Calculated properties

## beta-Ga2O3 in C2/m, C_{O} center, on the O site with 3 Ga neighbours at a mean 1.87 Å, net spin 1 μB at charge +1 and 0 μB at charge 0
HSE06 results
remark: one charge is never the lowest (negative U); the host also self-traps holes; from an extrapolated curve; such barriers missed their lab check, and real ones can be far lower
classical thermal barrier for hole capture from the 1D configuration-coordinate model, starting charge state 0: 0.12 eV